Computed values

compound	system	method	remark	log10 of the backward rate constant in s⁻¹ (300 °C, per site at unit coverages)
the reaction SiI3N(C(CH3)(NCH3))(CH3)* → Me-amd* + SiI3* on Ni/Si-terminated NiSi(010) (axes b < a < c)	Me-amd: N,N'-dimethylacetamidinate	harmonic transition-state theory on optB88-vdW//rev-vdW-DF2	the same calculation in rev-vdW-DF2 missed its lab check on barriers; an adsorbate has partly split; the path may rise further; only an estimate, as no saddle converged; further bonds break past the saddle	-6.9
reaction RuCp(CO)2* → Ru(CO)2* + (Cp)* on Ru(0001)	-	harmonic transition-state theory on r²SCAN+rVV10//rev-vdW-DF2	the same calculation in rev-vdW-DF2 missed its lab check on barriers; a ligand is bound by another atom than usual; a much lower path may exist; DFT didn't follow the whole path	0.4
RhCl(PF3)(a) → Rh(PF3)(a) + Cl(a) on the Rh(100) facet	-	harmonic transition-state theory on optB88-vdW//rev-vdW-DF2	the same calculation in rev-vdW-DF2 missed its lab check on barriers; a ligand is bound by another atom than usual	10.3
surface step Al(CH3)2Cl* + RuCl2(CO)3* → Al(CH3)2Cl2* + RuCl(CO)3* on the Al/Ru-terminated (110) face of RuAl	-	harmonic transition-state theory on r²SCAN+rVV10//rev-vdW-DF2	the same calculation in rev-vdW-DF2 missed its lab check on barriers; a bond is so stretched that an adsorbate may be little more than its pieces; only an estimate, as no saddle converged; the slab's lower magnetic state isn't used; further bonds break past the saddle	9.6